First-principles data

[r²SCAN+rVV10//rev-vdW-DF2] reaction Hdmap* → dmap* + H* on Ni/Si-terminated NiSi(010) (axes b < a < c), Hdmap: 1-dimethylamino-2-propanol, dmap: 1-dimethylamino-2-propoxide (remark: not checked against measurements): reaction energy with each species adsorbed separately = -1.50 eV
[harmonic transition-state theory on rev-vdW-DF2] the reaction AlHF2* → AlF2* + H* on Al/Co-terminated CoAl(110) (remark: this method missed its lab check on barriers): 300 °C reverse rate constant per site at unit coverages, log10(k/s⁻¹) = 12.1, log10 of the reactive sticking coefficient at 300 °C = 0.0
[PBEsol+SOC + Boltzmann transport] D022 Al3Hf(112) under a thin melt-quenched SiO2 layer, layer of 39 atoms per nm², mean of 2 samples, 116 Å² surface cell (remark: the same calculation in r2SCAN missed its lab check on pure metals; a learned potential made the layer): surface diffuseness 1 − p (0 = fully specular) = 0.892, dρ/d(1/t) per surface in the thick-film limit, averaged over transport directions = 23.84 μΩ cm nm, (ρ − ρ_bulk)·d per surface of a thick film, current parallel to [11-1] = 27.85 μΩ cm nm, (ρ − ρ_bulk)·d per surface of a thick film, current parallel to [1-10] = 19.84 μΩ cm nm
[B3LYP-D4/C-PCM with no outer waters] aqueous [Ge(OH)4] complex, tetrahedral, singlet: O–H bond length for the most positively charged H = 0.971 Å, zero-point energy = 140.5 kJ/mol, harmonic Ge–ligand symmetric stretching frequency = 674 cm⁻¹, coordination number of Ge = 4
[ωB97M-V/SMD//B3LYP-D4 with no outer waters] [NbOCl2(OH)3]²⁻ dianion in the aqueous phase, distorted octahedral, singlet: IAO net charge q(Nb) = 1.68 e, ⟨q_IAO⟩ of the Cl ligands = -0.73 e, average OH ligand charge (IAO) = -0.50 e, net charge on the oxo O atom from IAO population analysis = -0.72 e, IAO charge on the most positive H = 0.384 e
[LAK with a full core hole on r²SCAN geometries] amorphous In-Ga-Zn-O (In:Ga:Zn = 1:1:2), O atom (neighbours Ga at 1.80 Å (which has 4 O), Zn at 1.87 Å (4 O), In at 2.14 Å (6 O)), defect-free, quenched sample 4, 1 eV broadening, energy scale calibrated to ZnO's measured peak (remark: such values missed their lab check; a learned potential made the glass): O K-edge absorption threshold (taken at a cross-section of 0.25 Mb) = 532.17 eV, spectral centroid Ec of the oxygen K-edge absorption in the range 528 to 548 eV = 538.54 eV, O K-edge XANES peak energy (peak 1 of 4) = 534.5 eV, O K-edge absorption peak energy (2nd of 4 peaks) = 537.8 eV, energy of the 3rd of 4 peaks in the O K-edge XAS spectrum = 539.6 eV, energy of the 4th of 4 peaks in the oxygen K-edge X-ray absorption spectrum = 543.6 eV
[rev-vdW-DF2//r²SCAN+rVV10] HfF4 (bulk) in C2/c, etch reaction HfF4(s) + H2(g) → HfHF3(g) + HF(g) (remark: only r2SCAN+rVV10 has a lab check's verdict): ΔE_rxn per atom removed (overall reaction) = 4.06 eV
[PBE0-D3(BJ)] gas-phase reaction Hf(NHiPr)(NMe2)3 → HfH(NMe2)3 + HN=CMe2 (remark: not checked against measurements; the saddle lies below the separated products): single-step enthalpy barrier at 298 K = 150.4 kJ/mol, single-step entropy of the transition state relative to the reactants at 298 K and 1 bar = -18 J/(mol K)